compound	system	functional	remark	energy of the transition state relative to the neutral site alone and H2O in the gas [eV]
regular Si-Si bond near the SiO₂/Si₀.₇₅Ge₀.₂₅(001) interface with Si₀.₇₅Ge₀.₂₅ strained to Si	1.5 Å into the Si0.75Ge0.25 from interface 1, total charge 0, reaction: Si-Si + H2O → Si-OH + H-Si	HISS	one path at one site in one model; a route with other bond changes is lower; more than one step, with one saddle converged; HSE06 and r2SCAN have different tops; not checked against measurements	3.03
regular Si-O bond in the interfacial region of orthorhombic HfO₂(100) on amorphous SiO₂	0.6 Å into the amorphous SiO2 from interface 1, total charge 0, reaction: among the atoms of Si-O + H2O, a step that breaks Hf-O, Hf-O and O-H and forms Hf-O and O-H	r2SCAN+rVV10	one path at one site in one model; a more direct path may be much lower; not checked against measurements	0.57